{"formula": "SnO", "sg": "P4/nmm", "case": "Ag hopping between interstitial positions, tetragonal, q=+1", "xc": "r²SCAN", "migration barrier (within the (0 0 1) plane) [eV]": 0.41, "upper bound on the migration barrier (in all three dimensions) [eV]": 2.53}
{"formula": "CdZnSe2", "sg": "P-4m2", "case": "Se migration by the interstitial mechanism, path: the easiest", "xc": "r2SCAN+rVV10 on a learned potential's paths", "migration barrier [eV]": 0.40}
{"formula": "MoS2", "sg": "P63/mmc", "case": "O hopping between interstitial positions, bulk 2H, q=0", "xc": "r²SCAN", "migration barrier (within the (0 0 1) plane) [eV]": 1.68, "upper bound on the migration barrier (in all three dimensions) [eV]": 3.23}
{"formula": "CaF2", "case": "B hopping between interstitial positions, fluorite-type, q=-1, unpaired electrons: 2", "xc": "r²SCAN", "remark": "this method missed its lab check", "migration barrier (in all three dimensions) [eV]": 1.06}
{"formula": "Si3N4", "case": "S hopping between interstitial positions, β-phase, q=0", "xc": "RPA+ on r2SCAN's orbitals", "remark": "this method missed its lab check", "migration barrier (along [0 0 1]) [eV]": 0.69}
{"formula": "CaAl2O4", "sg": "P21/m", "case": "O diffusion via vacancies, ion charge: -2, path: the easiest", "xc": "HSE06 on a learned potential's paths", "migration barrier [eV]": 1.06}
{"formula": "ZrSiO4", "case": "Al migration by the interstitial mechanism, zircon-type, charge +3", "xc": "CCSD(T) embedded in RPA+", "remark": "this method missed its lab check", "migration barrier (along [0 0 1]) [eV]": 0.52}
{"formula": "AlAs", "case": "F hopping between interstitial positions, zinc-blende, q=-1", "xc": "HSE", "remark": "not checked against measurements", "migration barrier (in all three dimensions) [eV]": 1.35}
{"formula": "HfO2", "case": "Co migration by the interstitial mechanism, polar orthorhombic, charge +3", "xc": "HSE", "remark": "At the highest saddle the closed shell isn't the lowest electronic state; If the spin changes on the way, to 4 unpaired electrons, the barrier in r2SCAN could be as low as 2.86 eV; If the spin changes on the way, to 4 unpaired electrons, the barrier in HSE06 could be as low as 2.84 eV; If the spin changes on the way, to 2 unpaired electrons, the barrier in r2SCAN in the smaller cell could be as low as 3.11 eV; this method missed its lab check", "migration barrier (along [0 0 1]) [eV]": 3.81}
{"formula": "Al2O3", "case": "vacancy-mediated Zn diffusion on the Al sublattice, corundum, q=-4", "xc": "HSE", "remark": "The guest and the vacancy have formal charges of one sign, so they may repel, and be kept together only by the definition; this method missed its lab check", "migration barrier (along [1 2 -1]) [eV]": 2.38}
{"formula": "AlN", "case": "Al migration by the vacancy mechanism, wurtzite, charge -3", "xc": "CCSD(T) embedded in RPA+", "remark": "not checked against measurements", "migration barrier (one hop, over the second shortest distance, 3.11 Å) [eV]": 2.14}
{"formula": "BAs", "sg": "F-43m", "case": "P hopping between interstitial positions, zinc-blende, q=-1", "xc": "HSE", "migration barrier (in all three dimensions) [eV]": 1.66}
{"formula": "ZrO2", "case": "Si hopping between interstitial positions, monoclinic, q=+4", "xc": "RPA+ on HSE06's orbitals", "remark": "this method missed its lab check", "migration barrier (within the (1 0 0) plane) [eV]": 2.40}
{"formula": "BN", "case": "Br hopping between interstitial positions, hexagonal, q=-1", "xc": "HSE", "remark": "this method missed its lab check", "migration barrier (within the (0 0 1) plane) [eV]": 0.20}
{"formula": "SrTiO3", "case": "Ru hopping between interstitial positions, tetragonal, q=+4, unpaired electrons: 2", "xc": "RPA+ on HSE06's orbitals", "remark": "The search reached its limit of time before it had tried every likely hop, so a lower path is likelier than usual; The test that the top is a first-order saddle didn't settle; this method missed its lab check", "migration barrier (in all three dimensions) [eV]": 0.51}
{"formula": "ZnO", "sg": "P63mc", "case": "Li hopping between interstitial positions, wurtzite, q=+1", "xc": "HSE", "migration barrier (along [0 0 1]) [eV]": 0.65}